First-principles data

compound, case, method, remark, average length of the stretching bonds [Å]
low-cristobalite SiO₂(101) (single-silanol coverage: 4.9 nm⁻²), "band of the O-H stretch of hydrogen-bonded OH bonded to Si (one mode per cell) at the reacting site after the step O-H* + InMe3 → O-InMe2* + CH4, computational cell 1.6 nm² in area", rev-vdW-DF2, the product may have lower forms, 0.993